Calculated properties

- B₂O₄Sr [C2, No. 5]: HSE06 hybrid DFT B (HSE06) 72 GPa, shear modulus (HSE06) 37 GPa, Young's modulus calculated with HSE06 95 GPa
- PbTe₃Tl₄ [R3̄m, No. 166]: HSE06 hybrid DFT B (HSE06) 15 GPa, shear modulus (HSE06) 10 GPa, Young's modulus calculated with HSE06 25 GPa
- As₂Be₂O₇ [Pm, No. 6]: HSE06 hybrid DFT B (HSE06) 135 GPa, shear modulus (HSE06) 67 GPa, Young's modulus calculated with HSE06 172 GPa
- BrLaO [P4/nmm, No. 129]: HSE06 hybrid DFT B (HSE06) 21 GPa, shear modulus (HSE06) 17 GPa, Young's modulus calculated with HSE06 41 GPa
- AlGaIn₂O₆ [P6̄m2, No. 187]: HSE06 hybrid DFT B (HSE06) 204 GPa, shear modulus (HSE06) 92 GPa, Young's modulus calculated with HSE06 240 GPa
- Co2O3 [R-3c]: HSE06 hybrid DFT B (HSE06) 285 GPa, shear modulus (HSE06) 183 GPa, Young's modulus calculated with HSE06 452 GPa
- As₄Cs₂Ga₂Ti [P4₂/mcm, No. 132]: HSE06 hybrid DFT B (HSE06) 29 GPa, shear modulus (HSE06) 20 GPa, Young's modulus calculated with HSE06 50 GPa
- Ca₃PSb [Pm3̄m, No. 221]: HSE06 hybrid DFT B (HSE06) 41 GPa, shear modulus (HSE06) 30 GPa, Young's modulus calculated with HSE06 73 GPa
- GeRb₂Te₅ [I4/mcm, No. 140]: HSE06 hybrid DFT B (HSE06) 15 GPa, shear modulus (HSE06) 9 GPa, Young's modulus calculated with HSE06 22 GPa
- BCsF₂O₃Zn₂ [R32, No. 155]: HSE06 hybrid DFT (remark: relaxed again to a c axis 12% longer than its try's) B (HSE06) 31 GPa, shear modulus (HSE06) 17 GPa, Young's modulus calculated with HSE06 43 GPa
- CN₂O₂Y₂ [P3̄m1, No. 164]: HSE06 hybrid DFT B (HSE06) 129 GPa, shear modulus (HSE06) 35 GPa, Young's modulus calculated with HSE06 96 GPa
- GaAlO3 [R32]: HSE06 hybrid DFT B (HSE06) 248 GPa, shear modulus (HSE06) 129 GPa, Young's modulus calculated with HSE06 329 GPa